Relaxed structures from a DFT study of interstitial H near the interface of Al2O3 on In-terminated InP(001)

They can include metastable forms and reference structures, such as a clean host or a free molecule. Learned potentials proposed many of the starting structures, and made any amorphous part.

A periodic cell (Al116H5In112O196P96, net moment 1 μB), relaxed in HSE06:
525
Lattice="11.8136 11.8136 0 -11.8136 11.8136 0 0.3338 0.4991 31.6408" pbc="T T T"
In -5.39 17.526 0.013
In -2.816 3.063 0.147
O -3.949 10.814 0.105
O 7.868 10.817 0.1
In -11.296 11.938 0.069
In 0.519 11.949 0.066
In -2.86 14.856 0.13
In 2.745 3.319 0.231
In -0.327 6.316 0.17
In 2.768 15.155 0.226
In -0.323 18.13 0.171
In -5.758 11.819 0.434
In 6.075 11.847 0.429
In -2.895 9.221 0.904
In 8.915 9.222 0.898
In -8.893 9.054 0.987
In 2.937 9.097 0.982
P 4.569 16.582 1.51
P 4.511 4.75 1.569
P -1.523 4.656 1.702
P -4.416 13.572 1.698
P 7.427 13.588 1.696
P -1.566 16.469 1.67
P 1.541 1.709 1.82
P 1.36 7.429 1.845
P -4.499 7.482 1.772
P 7.31 7.485 1.777
P 1.559 13.534 1.807
P -1.181 10.777 1.858
P 10.631 10.77 1.859
P 1.341 19.203 1.88
P -7.283 10.609 2.042
P 4.544 10.646 2.041
In -0.079 14.951 3.095
In -5.919 15.078 3.146
In 5.916 15.107 3.119
In 0.011 3.201 3.184
In 3.057 6.084 3.222
In -2.883 12.09 3.204
In 8.968 12.123 3.205
In 3.102 17.826 3.211
In -2.963 6.104 3.255
In 0.042 9.122 3.315
In -2.979 17.905 3.263
In 0.043 20.936 3.319
In -5.842 8.974 3.369
In 5.97 8.998 3.366
In -8.84 12.139 3.379
In 2.969 12.152 3.39
P -1.447 1.782 4.749
P 1.539 4.631 4.689
P -4.429 4.65 4.739
P -1.452 7.595 4.721
P -4.336 10.565 4.698
P 7.485 10.588 4.687
P -7.284 13.593 4.745
P -1.49 13.562 4.734
P 4.551 13.61 4.723
P -4.444 16.456 4.745
P -1.487 19.433 4.715
P -7.404 7.582 4.793
P 4.417 7.596 4.785
P -10.27 10.571 4.798
P 1.546 10.573 4.796
P 1.196 16.17 5.002
H 0.343 15.359 5.835
In 0.024 0.264 6.198
In -2.931 3.213 6.227
In 2.999 3.198 6.216
In -5.858 6.147 6.224
In 0.07 6.135 6.168
In 5.936 6.136 6.232
In -2.888 9.102 6.205
In 8.898 9.116 6.214
In -5.82 12.051 6.179
In 0.026 12.082 6.193
In 5.992 12.058 6.175
In -2.934 15.028 6.229
In -8.806 9.118 6.268
In 3 9.111 6.274
In 3.082 14.973 6.277
In -0.026 18.053 6.265
P 1.521 1.719 7.685
P -1.422 4.685 7.676
P 4.462 4.668 7.707
P -4.38 7.639 7.684
P 1.509 7.614 7.697
P 7.414 7.639 7.687
P -7.308 10.602 7.695
P -1.427 10.586 7.683
P 4.503 10.604 7.69
P 10.378 10.587 7.686
P -4.383 13.525 7.705
P 1.534 13.513 7.709
P 7.432 13.527 7.702
P -1.471 16.514 7.723
P 4.491 16.503 7.724
P 1.515 19.461 7.722
In -2.892 6.165 9.149
In 0.042 3.198 9.157
In 2.993 6.147 9.17
In -5.855 9.107 9.169
In 0.032 9.101 9.16
In 5.949 9.111 9.173
In -2.899 12.05 9.17
In 2.997 12.041 9.183
In -8.814 12.061 9.162
In 8.91 12.053 9.175
In -5.867 15.008 9.169
In 0.042 15.015 9.155
In 5.962 15.008 9.18
In -2.937 17.984 9.187
In 2.989 17.962 9.177
In 0.023 20.935 9.18
P -1.419 1.715 10.647
P -4.368 4.692 10.632
P 1.5 4.692 10.641
P -7.326 7.61 10.641
P 4.484 7.608 10.644
P -10.312 10.598 10.642
P -4.376 10.573 10.648
P 1.498 10.575 10.646
P 7.434 10.575 10.65
P -7.348 13.542 10.643
P -1.419 13.528 10.644
P 4.469 13.541 10.644
P 1.498 16.506 10.643
P -1.424 7.621 10.652
P -4.4 16.499 10.65
P -1.435 19.441 10.659
In -2.884 3.222 12.095
In 2.979 3.216 12.094
In -5.832 6.155 12.138
In -2.911 9.085 12.118
In 2.961 9.064 12.072
In 8.898 9.09 12.127
In -5.838 12.084 12.099
In 5.976 12.085 12.104
In -2.889 15.034 12.092
In 2.981 15.029 12.092
In 2.962 20.886 12.064
In 0.042 6.151 12.152
In 5.966 6.156 12.153
In 0.037 12.05 12.152
In 11.851 12.055 12.158
In 0.037 17.969 12.152
P -7.356 10.554 13.473
P 4.457 10.553 13.475
P 1.495 1.786 13.594
P -1.42 4.656 13.63
P 4.469 4.658 13.588
P -4.326 7.593 13.642
P 1.51 7.642 13.631
P 7.483 7.594 13.646
P -1.471 10.561 13.613
P 10.342 10.564 13.617
P -4.361 13.585 13.563
P 1.494 13.598 13.588
P 7.455 13.587 13.565
P -1.424 16.469 13.627
P 4.477 16.475 13.577
P 1.511 19.461 13.624
In -8.787 12.066 14.912
In 3.026 12.067 14.911
In -5.838 9.175 14.96
In 5.975 9.176 14.965
In 2.994 17.934 15.041
In 2.991 6.118 15.052
In -0.052 9.045 15.114
In -2.913 12.109 15.058
In 8.901 12.112 15.062
In -5.876 14.995 15.067
In 5.937 14.997 15.066
In -0.051 20.859 15.114
In 0.02 3.204 15.169
In -2.864 6.085 15.168
In 0.02 15.017 15.163
In -2.865 17.899 15.168
P 4.598 7.589 16.436
P 1.401 10.752 16.375
P -7.175 13.288 16.449
P 4.637 13.29 16.447
P 4.598 19.402 16.432
P 1.401 22.565 16.377
P -4.551 10.773 16.461
P 7.263 10.774 16.464
P 1.555 4.698 16.597
P -1.425 13.473 16.636
P 10.39 13.473 16.641
P -4.394 16.398 16.631
P 7.42 16.398 16.63
P 1.556 16.514 16.589
P -1.324 7.46 16.73
P -1.324 19.273 16.729
In 2.952 9.115 17.439
In 2.951 20.927 17.439
In -3.017 9.116 17.526
In 8.797 9.116 17.529
In -8.778 14.744 17.656
In 3.033 14.745 17.653
In -5.51 6.434 17.96
In 6.305 6.434 17.963
In 0.299 0.45 18.169
In 0.298 12.265 18.165
In -3 14.791 18.155
In 8.814 14.793 18.157
O 1.48 7.948 18.36
O 1.479 19.761 18.36
In 0.469 6.163 18.463
In -5.781 12.155 18.461
In 6.032 12.156 18.461
In 0.469 17.975 18.461
O -4.535 8.107 18.588
O 7.28 8.107 18.591
O 1.489 2.031 18.775
O 1.486 13.847 18.773
O -4.063 13.211 19.145
O 7.752 13.211 19.144
O -7.404 15.117 19.16
O 4.407 15.118 19.158
H -2.24 4.042 19.286
O -9.131 10.122 19.303
O 2.683 10.124 19.303
O -3.199 10.219 19.346
O 8.615 10.219 19.35
H -2.237 15.851 19.285
O 3.336 5.968 19.677
Al 1.307 8.992 19.748
O 3.333 17.781 19.676
Al 1.305 20.805 19.748
O -6.186 10.248 19.808
O 5.628 10.248 19.81
O -7.509 12.48 19.756
O 4.304 12.48 19.753
O 0.662 4.585 19.907
Al -4.688 9.284 19.914
Al 7.125 9.285 19.917
O 0.657 16.399 19.905
Al 4.558 4.806 20.006
O -0.394 9.342 20.009
Al 4.555 16.619 20.004
O -5.784 17.626 19.958
O 6.027 17.628 19.954
O -0.396 21.154 20.009
O -0.315 11.788 20.076
O 11.5 11.786 20.081
Al 1.09 2.91 20.238
Al 1.088 14.724 20.238
Al -1.734 10.641 20.323
Al 10.081 10.641 20.325
Al -7.849 10.83 20.322
Al 3.965 10.831 20.323
O -0.121 6.929 20.617
O -0.124 18.742 20.618
Al -7.466 14.03 20.747
Al 4.346 14.03 20.745
O -0.435 2.455 21.004
Al -3.885 13.222 20.958
Al 7.928 13.22 20.957
O -0.435 14.268 21.01
O 2.238 8.309 21.099
O -5.596 13.981 21.126
O 6.216 13.979 21.122
O 2.236 20.122 21.099
O 2.561 2.915 21.229
Al 3.04 6.782 21.151
O 2.559 14.729 21.227
Al 3.038 18.595 21.15
O -2.322 12.248 21.332
O 9.492 12.247 21.332
Al 0.394 5.48 21.393
O -4.693 8.214 21.374
O 7.122 8.214 21.377
Al 0.391 17.294 21.393
Al -5.656 6.697 21.528
Al 6.158 6.696 21.532
Al -0.874 8.324 21.496
Al -0.875 20.137 21.498
O -2.279 9.521 21.593
O -7.101 15.81 21.591
O 4.712 15.809 21.588
O -2.279 21.335 21.597
O -3.316 14.858 21.697
O 8.497 14.858 21.694
Al -0.476 12.596 21.789
Al 11.337 12.599 21.795
O -8.662 10.63 21.982
O 3.15 10.632 21.982
Al -1.592 3.239 22.131
O 2.058 5.626 22.135
O 4.498 6.882 22.136
O -4.544 11.949 22.143
O 7.268 11.946 22.138
Al -1.592 15.053 22.137
Al -5.155 15.47 22.126
Al 6.656 15.47 22.123
O 2.056 17.439 22.134
O 4.497 18.696 22.134
O -7.572 12.963 22.341
O 4.239 12.963 22.339
O -0.937 4.872 22.401
O -0.939 16.686 22.402
O -10.608 12.699 22.545
O 1.203 12.701 22.546
O -4.937 17.236 22.547
O 6.875 17.236 22.543
Al 3.019 4.057 22.592
O -1.985 7.371 22.627
Al 2.128 9.238 22.622
Al 3.017 15.87 22.591
O -1.985 19.184 22.632
Al 2.127 21.051 22.623
Al -3.378 8.55 22.67
O 0.31 9.033 22.681
Al -3.378 20.363 22.674
O 0.31 20.845 22.681
Al -5.898 12.87 22.814
Al 5.914 12.868 22.808
Al -2.898 11.507 23.007
Al 8.915 11.503 23.005
Al -8.995 12.114 22.993
Al 2.816 12.116 22.994
O -1.001 11.443 23.192
O 10.812 11.441 23.196
O -0.882 2.278 23.443
O -0.885 14.1 23.454
Al -1.618 6.009 23.649
O -5.355 14.471 23.572
O 6.456 14.469 23.567
Al -1.619 17.821 23.654
O 1.567 3.702 23.765
O 2.853 8.085 23.78
O -3.308 9.965 23.845
O 8.504 9.965 23.848
O 1.567 15.517 23.767
O 2.851 19.895 23.78
O 4.101 4.729 23.874
O 4.101 16.543 23.87
Al 0.988 2.017 23.952
Al 3.778 6.543 23.975
O -4.246 7.693 24.016
O 7.568 7.692 24.021
Al -0.077 10.206 23.971
Al 0.983 13.833 23.954
Al 3.779 18.356 23.973
Al -0.078 22.016 23.972
Al -4.642 6.005 24.241
O 1.753 10.313 24.226
O -3.034 12.907 24.162
O 8.778 12.907 24.155
Al -4.643 17.818 24.246
O 1.752 22.123 24.227
O -2.939 5.184 24.442
O -9.068 13.017 24.542
O 2.744 13.019 24.543
O -2.939 16.998 24.451
O -0.145 6.341 24.595
O -5.712 12.235 24.588
O 6.101 12.232 24.582
O -0.145 18.152 24.6
Al -4.536 13.536 24.798
Al 7.276 13.534 24.792
Al 1.133 5.086 24.864
O 5.274 6.832 24.86
Al 1.136 16.899 24.869
O 5.274 18.646 24.856
Al 10.234 13.446 25.103
Al -1.582 13.453 25.115
Al 2.365 8.954 25.242
Al 2.363 20.764 25.243
Al -3.676 8.949 25.281
Al 8.138 8.947 25.285
O 0.205 1.416 25.411
O 2.566 5.938 25.381
O -0.851 9.56 25.411
O 0.203 13.234 25.417
Al -6.83 16.352 25.39
Al 4.986 16.353 25.386
O -5.091 16.563 25.415
O 6.726 16.562 25.409
O 2.571 17.749 25.385
O -0.852 21.367 25.411
O -5.488 9.565 25.584
O 6.327 9.562 25.589
O -2.403 7.584 25.747
O -2.405 19.394 25.754
Al -3.354 4.123 25.893
Al -0.488 7.757 25.869
Al -3.358 15.941 25.906
Al -0.489 19.566 25.873
O -1.654 3.315 25.975
Al -6.437 8.159 26.045
O -1.656 15.135 25.989
Al 5.375 8.158 26.051
Al -5.767 11.239 26.064
Al 6.044 11.239 26.059
Al -8.164 13.195 26.061
Al 3.649 13.2 26.061
O -7.253 14.766 26.133
O 4.563 14.768 26.131
O -4.036 14.304 26.24
O 7.778 14.302 26.232
O 0.995 4.275 26.449
O 1.21 8.306 26.374
O 3.695 8.74 26.355
O 1.21 20.115 26.376
O 3.695 20.552 26.354
O -2.123 12.281 26.505
O 9.694 12.273 26.493
O 1.001 16.089 26.455
O -7.277 11.811 26.747
O 4.536 11.814 26.745
O -3.255 9.72 26.884
O 8.56 9.717 26.888
Al -1.578 10.517 26.881
Al 10.237 10.512 26.882
Al 0.714 0.969 26.996
O 4.457 5.314 27.008
Al 0.716 12.788 27
O 4.469 17.128 27.008
Al 2.577 5.078 27.138
Al 2.586 16.893 27.142
Al -0.442 3.586 27.241
O -0.751 6.538 27.202
Al -2.515 6.645 27.231
O -5.277 7.454 27.235
O 6.527 7.451 27.25
O 0.217 11.174 27.241
Al -0.437 15.403 27.248
O -0.752 18.345 27.205
Al -2.516 18.455 27.238
O 0.216 22.983 27.239
O -9.459 13.237 27.306
O 2.356 13.247 27.308
O -3.196 5.049 27.426
O -4.912 12.086 27.415
O 6.903 12.083 27.409
O -3.211 16.865 27.443
Al -3.427 13.108 27.601
Al 8.393 13.097 27.586
Al 2.566 8.079 27.74
Al 2.572 19.891 27.741
Al -7.045 15.449 27.892
Al 4.783 15.453 27.889
O -0.303 1.992 28.045
O -0.306 13.808 28.049
O 1.898 6.42 28.105
O 1.901 18.233 28.108
Al -4.177 8.861 28.243
Al 7.639 8.858 28.248
Al 5.516 6.321 28.263
Al 5.537 18.135 28.255
O 3.03 3.783 28.362
O -1.024 9.43 28.416
O 3.044 15.603 28.367
O -1.022 21.239 28.419
O 4.125 7.544 28.533
Al -6.458 12.165 28.536
Al 5.359 12.172 28.532
O 4.133 19.351 28.528
Al 0.245 6.132 28.56
O -5.744 9.68 28.625
O 6.078 9.678 28.635
O -6.965 13.882 28.63
O 4.857 13.888 28.627
O -5.7 16.437 28.639
O 6.14 16.434 28.632
Al 0.249 17.946 28.562
O -2.993 7.477 28.652
O 8.55 14.489 28.735
O -2.994 19.288 28.659
O -0.162 4.427 28.819
O 1.978 9.525 28.845
Al 0.387 10.366 28.77
O -3.299 14.501 28.76
O -0.16 16.243 28.826
O 1.978 21.334 28.846
Al 0.388 22.179 28.771
Al -8.78 13.726 28.935
Al 3.039 13.737 28.938
Al -3.975 16.075 28.91
Al 7.871 16.062 28.892
O 9.19 12.13 29.044
O -2.627 12.145 29.056
O -8.151 11.936 29.337
O 3.667 11.945 29.331
Al -1.164 13.034 29.424
Al 10.641 13.037 29.418
Al -6.66 8.545 29.558
Al 5.15 8.548 29.562
Al -1.823 8.404 29.667
O -3.353 9.55 29.743
Al -1.821 20.215 29.671
O -0.352 7.113 29.813
O 8.463 9.545 29.75
O -0.351 18.926 29.815
O -5.71 7.088 29.915
O 6.077 7.079 29.939
O -0.036 11.707 29.903
O -0.036 23.524 29.901
Al -8.809 10.491 29.965
Al 3.005 10.501 29.956
Al -3.798 11.209 29.987
Al 8.015 11.205 29.982
O -5.396 12.026 30.025
O 6.423 12.036 30.021
O 1.717 2.141 30.144
O 1.708 13.956 30.136
Al 0.554 3.488 30.172
Al 0.553 15.306 30.182
O -3.665 4.825 30.588
O -3.739 16.644 30.623
O -0.923 2.489 30.722
O -7.668 9.351 30.708
O 4.149 9.368 30.704
O -0.93 14.306 30.726
H 4.242 14.816 30.851
H -7.552 14.858 30.857
O 1.267 4.726 31.201
O 1.274 16.544 31.207
O -1.464 8.442 31.422
O -9.714 10.818 31.43
O 2.107 10.84 31.421
O -1.463 20.253 31.425
In -4.997 6.197 31.609
